DFT results

At the PBEsol on r²SCAN geometries level, the neutral Al vacancy in CuAl2 (copper dialuminide) (I4/mcm) (remark: not checked against measurements) shows a formation energy (against bulk Al) of 1.50 eV.
According to rev-vdW-DF2, an adlayer of CH3CH(CH3)O on the Al-terminated (110) surface of Al3Ti (slab area 1.4 × 10⁻¹⁴ cm² per cell) has a work function (0.7 per nm²) of 3.88 eV, a mean Bader charge per adsorbate (0.7 per nm²) of -0.98 e, a work function (1.4 per nm²) of 3.41 eV, a mean Bader charge per adsorbate (1.4 per nm²) of -0.98 e, a work function (2.9 per nm²) of 2.92 eV and a mean Bader charge per adsorbate (2.9 per nm²) of -0.99 e.
According to transition-state theory on HSE06-D3(BJ)//r²SCAN+rVV10, the reaction Ru(tmm)(CO)3 → Ru(tmm)(CO)2* + CO (Ru(tmm)(CO)3 = tricarbonyl(trimethylenemethane)ruthenium) at a full inhibitor layer of (dimethylamino)dimethyl(3,3,3-trifluoropropyl)silane (bound by SiMe2(C2H4CF3)(NMe2) + H* → SiC5H10F3* + C2H7N; 0.7 per nm²) on methylated a-SiO2 representing SiOCH, with surface densities of 2.8 nm⁻² for Si-CH3 and 1.4 nm⁻² for OH (1.45 nm² periodic slab, gas held at 10 Pa) (remark: not checked against measurements; one patch of a glass that a learned potential made; the slab may have a lower form; with estimated vibrations) has a log10 of the net rate per site in s⁻¹, ignoring competing reactions (150 °C) of -17.2, a log10 of the net rate per site in s⁻¹, ignoring competing reactions (250 °C) of -14.1 and a log10 of the net rate per site in s⁻¹, ignoring competing reactions (350 °C) of -11.9.
According to PBEsol, RuAl (CsCl prototype), Σ3 (112)[1-10] symmetric tilt GB, O interstitial (solute concentration at the boundary of 1 atom/0.87 nm²) (remark: not checked against measurements) has a Rice-Wang change in the work of separation per solute atom (negative if embrittling) (solute at its most stable site on either fracture surface) of -2.04 eV.
At the ωB97M-V//ωB97X-D3(BJ) level, gaseous GaCl(AsH3) (name: (arsine)chlorogallium) shows a Ga 4p share of the extra electron's orbital in the relaxed anion of 88 % and a root-mean-square radius of the extra electron's orbital in the relaxed anion of 2.5 Å.
At the ωB97X-D3(BJ) level, gaseous P(O)H (name: hydridooxophosphorus) shows a P-O distance of 1.477 Å, a P-H distance of 1.460 Å and a H-P-O angle of 104 degrees.
At the LDA level, ZrO2 (T phase, P42/nmc symmetry) (in-plane cell vectors of the polar phase's (111) plane scaled by -2% biaxial strain, own orientation of lowest energy) (remark: the same calculation in r2SCAN+rVV10 missed its lab check) shows an energy relative to the polar Pca21 film of -9.1 meV per formula unit.
At the rev-vdW-DF2 level, CH3C(CH2)NCCH on the mixed cobalt/silicon-terminated CoSi (100) surface shows a shortest bond from adsorbate C to surface Si of 1.89 Å, a shortest bond from adsorbate C to surface Co of 1.92 Å, a longest C-C bond length within the adsorbate of 1.51 Å and a longest C-N bond length within the adsorbate of 1.36 Å.
At the LC-ωPBE-D3(BJ)/SMD//B3LYP-D4 level, the aqueous cleavage of the Si-N bond of Si(NH2)3-NHSiH3 (a cluster model of silicon nitride) by water (helped by H2SO4) (3 further explicit waters, etchant at 1 mol/L, its parts already together, associative path) (remark: this method missed its lab check; the change with temperature is unreliable; probably overstates the barrier, as another protonated group would leave first; another path, with a much lower barrier, may be taken instead; ωB97M-V's Si-N barriers are far below those from measured etch rates) shows a log10 of the Eyring rate per bond in s⁻¹ (80 °C, 1 mol/L of preassociated etchant) of 6.8 and a log10 of the Eyring rate per bond in s⁻¹ (160 °C, 1 mol/L of preassociated etchant) of 7.9.
At the r²SCAN ΔSCF on r²SCAN+rVV10 geometries level, a Cl atom (bonded to Si, and to Mg of the surface; Cl-Si 2.13 Å, Cl-surface Mg 2.74 Å) of intact adsorbed Si2Cl6 on bare, unpassivated (100) MgO (adsorbed at a surface density of 0.71 × 10¹⁴ per cm²) (remark: not checked against measurements; a bond of the surface opens) shows a core-level Cl 2p3/2 binding-energy shift (relative to Cl bonded to Si in gaseous Si2Cl6) of -2.40 eV, an initial-state part of the Cl 2p3/2 shift (relative to Cl bonded to Si in gaseous Si2Cl6) of -1.44 eV and a final-state (screening) part of the Cl 2p3/2 shift (relative to Cl bonded to Si in gaseous Si2Cl6) of -0.96 eV.
According to scalar-relativistic r²SCAN, the P + Sn system (two neutral atoms in free space) (lowest state identified, atoms colliding head-on, vs. initial relative kinetic energy) (remark: not checked against measurements) has a distance of closest approach (at 1000 eV) of 0.561 Å and a distance of closest approach (at 3000 eV) of 0.3791 Å.
At the B3LYP-D4/C-PCM with no outer waters level, [Co(C2H3N)(H2O)5]²⁺ in aqueous solution (octahedral, quartet, ligand bound by 1 N; ligand, in any protonation state: acetonitrile) shows a O-H bond length of the most positive H of 0.971 Å, a zero-point energy of 444.3 kJ/mol and a coordination number of Co of 6.
At the r²SCAN+rVV10 level, the etch reaction NiCl2(s) + DME(g) → NiCl2(DME)(g) (DME = 1,2-dimethoxyethane) of bulk solid phase of NiCl2 (R-3m) shows an overall reaction energy per atom removed of 1.14 eV.
According to r2SCAN, Sb_i migration in 4H-carborundum (path: the lowest for long-range travel within one plane, charge +3) (remark: a rival form or path lies close; not checked against measurements) has a lowest principal value of the saddle's elastic dipole less the ground state's orientation average (positive if it expands the crystal) of -2.9 eV, a middle principal value of the saddle's elastic dipole less the ground state's orientation average (positive if it expands the crystal) of -2.5 eV and a highest principal value of the saddle's elastic dipole less the ground state's orientation average (positive if it expands the crystal) of 14.2 eV.
At the r²SCAN+rVV10//rev-vdW-DF2 level, the reaction HI* → H* + I* on Al/Ni-terminated NiAl(110) precovered with 10.7 O per nm² (slab area 0.94 × 10⁻¹⁴ cm² per cell) (remark: the same calculation in rev-vdW-DF2 missed its lab check on clean surfaces' barriers; the surface itself rearranges; an adsorbed state may be short-lived; the saddle is mainly another motion than the bond's breaking) shows an activation barrier from the adsorbed reactant of 0.23 eV.
According to LAK on r²SCAN geometries, an O atom (bonded to 2 In, 1 Ga and 1 Zn at 1.86 to 2.49 Å) in low-density a-InGaZnO4 model with ρ = 5.53 g·cm⁻³ (undefected host, quenched structure no. 1) (remark: such values missed their lab check; a learned potential made the glass) has a quadrupole coupling C_Q of ¹⁷O of 3.46 MHz.
According to LDA on r²SCAN geometries, the (111) coherent twin boundary in C (carbon) (Fd-3m) (normal strain of −3% across the plane (negative = compressive), σ⊥ held at the resulting value and its work included) (remark: not checked against measurements) has a fault energy of 233 mJ/m².
At the r²SCAN ΔSCF level, N on Si's site next to interstitial O in diamond cubic Si (Fd-3m) (charge +1, atom: Si with 1 O at 1.61 Å, 1 N at 1.93 Å and 2 Si at 2.40 Å, 1.6 Å from the defect) (remark: such values missed their lab check; one k-point can split like atoms by about 0.3 eV; the frozen core may make Si's shifts 10 to 20% too large) shows a core-level Si 2p binding-energy shift (relative to the perfect crystal) of 2.06 eV, an initial-state part of the Si 2p shift (relative to the perfect crystal) of 1.68 eV and a final-state (screening) part of the Si 2p shift (relative to the perfect crystal) of 0.38 eV.
At the PBEsol on HSE06 geometries level, the Zn vacancy in ZnO (zinc monoxide) (charge +1, spin 3/2, about C3v symmetry, nucleus: Zn with 4 O at 1.96 to 1.98 Å, 3.58 Å from the atom with the most spin, mean of 3 alike) shows a quadrupole coupling eQVzz/h of ⁶⁷Zn of -0.96 MHz and a net spin on the atom (in its Voronoi cell) of 0.004 electrons.
According to RPBE ΔSCF on r²SCAN+rVV10 geometries, a surface Mo atom (bonded to O and 10 Mo, and to O of the adsorbate; 1.1 Å below the adsorbate-free surface's top heavy atom; one of 2 alike) beside intact adsorbed MoO2Cl2 on Mo(110), with half a layer of O in threefold hollows (2×1) (coverage 0.89 per nm²) (remark: its lab check passed, but had no case like this; partly dissociated, with a bond stretched by over 18%) has a core-level Mo 3d5/2 binding energy (from the Fermi level, calibrated to one measured line) of 228.15 eV and a core-level Mo 3d5/2 binding-energy shift (relative to the substrate's own line) of 0.25 eV.
According to LAK on r²SCAN geometries, an O atom (bonded to 3 In and 1 Ga; 2.98 Å from the defect) at an O vacancy (charge 0; the missing O was bonded to 1 In and 2 Ga; nearest metals Ga at 1.6 Å, Ga at 1.9 Å, In at 2.0 Å, Ga at 3.2 Å and In at 3.2 Å) in amorphous In-Ga oxide (In:Ga = 3:1) (remark: such values missed their lab check; a learned potential made the glass) has a quadrupole coupling C_Q of ¹⁷O of -2.50 MHz.
According to DLPNO-CCSD(T)/CBS//B3LYP-D4 plus ωB97M-V/SMD solvation, the formation of HCl and Ge(OH)2(SiH3)(OSiH3) from HOCl and Ge(OH)2(SiH3)2 in aqueous solution (1 molar in pure water, molecules treated as undissociated, explicit solvent omitted) (remark: checked against only a few measurements) has a Gibbs energy of reaction at 25 °C of -374.7 kJ/mol.
At the r²SCAN+rVV10 level, Pca2₁ Hf0.5Zr0.5O2 (single-domain (101) epitaxial film at -3% in-plane biaxial strain, single Hf16Zr16O64 SQS, 1 ∥ long axis, 3 ∥ polarization defined relative to the fluorite phase) shows a clamped-ion piezoelectric constant e33 of 0.65 C/m², an internal-strain part of the piezoelectric constant e33 of -2.71 C/m² and a clamped-ion elastic constant C33 of 458 GPa.
According to HSE06, interstitial N in BN (F-43m) (charge +1, spin 1, about D2d symmetry, nucleus: B with 4 N at 1.54 to 1.57 Å, 3.6 Å from the atom with the most spin, mean of 8 alike) has a quadrupole coupling eQVzz/h of ¹¹B of -0.21 MHz, a field-gradient asymmetry η of 0.04, a net spin on the atom (in its Voronoi cell) of 0.008 electrons, a net s spin on the atom (in its PAW sphere) of 0.001 electrons and a net p spin on the atom (in its PAW sphere) of 0.005 electrons.